[r2SCAN meta-GGA] In2Al2P3As (R3m), neutral Al vacancy (next to 3 As and 1 P), 32-atom cell: mean outward displacement of first-shell atoms from the defect site = 0.045 Å, maximum host-atom displacement Δr_max = 0.348 Å
[DFT (PBEsol)] In2Al2BAs5 (P1), neutral As on the Al site (site 2 of 2), 30 atoms/cell: mean outward displacement of first-shell atoms from the defect site = 0.106 Å, maximum host-atom displacement Δr_max = 0.241 Å
[DFT (PBEsol)] AuCuO (Cmme), neutral O vacancy defect, 24 atoms/cell: mean outward displacement of first-shell atoms from the defect site = -0.350 Å, maximum host-atom displacement Δr_max = 0.424 Å
[DFT (PBEsol)] HfTiSi4 (F222), neutral Si vacancy (10-fold site), 36-atom cell: mean outward displacement of first-shell atoms from the defect site = -0.011 Å, maximum host-atom displacement Δr_max = 0.052 Å
[DFT (PBEsol)] V4C3N (Pm-3m), neutral N vacancy, 32-atom cell: mean outward displacement of first-shell atoms from the defect site = 0.151 Å, maximum host-atom displacement Δr_max = 0.151 Å
[DFT (PBE)] Ge3Si (Cm), neutral Si on the Ge site (site 8 of 9), 36 atoms/cell: mean outward displacement of first-shell atoms from the defect site = -0.045 Å, maximum host-atom displacement Δr_max = 0.048 Å
[DFT (PBE)] W4GeSi7 (Amm2), neutral Ge-on-W antisite (next to 10 Si), 24-atom cell: mean outward displacement of first-shell atoms from the defect site = 0.052 Å, maximum host-atom displacement Δr_max = 0.073 Å
[PBE+D3(BJ)] WMo3Se8 (Pmm2), neutral Se on the Mo site (site 2 of 3), 24 atoms/cell: mean outward displacement of first-shell atoms from the defect site = 0.094 Å, maximum host-atom displacement Δr_max = 0.164 Å
[r2SCAN meta-GGA] Hf4ZrC5 (C2/m), neutral Hf vacancy (site 2 of 2), 30-atom cell: mean outward displacement of first-shell atoms from the defect site = 0.117 Å, maximum host-atom displacement Δr_max = 0.140 Å
[DFT (PBEsol)] Sr2ZrTiO6 (I4/m), neutral Sr vacancy defect, 30 atoms/cell: mean outward displacement of first-shell atoms from the defect site = 0.071 Å, maximum host-atom displacement Δr_max = 0.296 Å
[PBE+D3(BJ)] C2As2Te (P-3m1), neutral C vacancy defect, 35 atoms/cell: mean outward displacement of first-shell atoms from the defect site = 0.031 Å, maximum host-atom displacement Δr_max = 1.252 Å
[DFT (PBEsol)] beta-Zr2N2S, neutral Zr vacancy defect, 40 atoms/cell: mean outward displacement of first-shell atoms from the defect site = 0.136 Å, maximum host-atom displacement Δr_max = 0.148 Å
[DFT (PBE)] Lu2TaNbO8 (P2), neutral Ta on the Lu site (site 1 of 2), 24 atoms/cell: mean outward displacement of first-shell atoms from the defect site = -0.072 Å, maximum host-atom displacement Δr_max = 0.359 Å
[DFT (PBEsol)] InGa2Al3P6 (Cm), neutral Al vacancy defect (site 3 of 3), 36 atoms/cell: mean outward displacement of first-shell atoms from the defect site = -0.650 Å, maximum host-atom displacement Δr_max = 2.184 Å
[DFT (PBEsol)] Pt2Sn3 (P63/mmc), neutral Sn vacancy defect (6-fold site), 30 atoms/cell: mean outward displacement of first-shell atoms from the defect site = 0.152 Å, maximum host-atom displacement Δr_max = 0.213 Å
[r2SCAN+rVV10] SnPtS2Se2 (Pm), neutral Pt on the Se site (next to 2 Pt and 1 Sn), 24 atoms/cell: mean outward displacement of first-shell atoms from the defect site = -0.099 Å, maximum host-atom displacement Δr_max = 0.222 Å